Calculated properties

r2SCAN meta-GGA run on Na2KSb [Fm-3m] finished: mass density = 2.99 g cm⁻³, formation energy ΔEcp relative to the most competing phases = -6 meV/atom, E_coh per atom = 1.98 eV/atom
HSE06 hybrid DFT run on IrTl3Cl6 [P2_1/c] finished: calculated smallest direct gap = 2.72 eV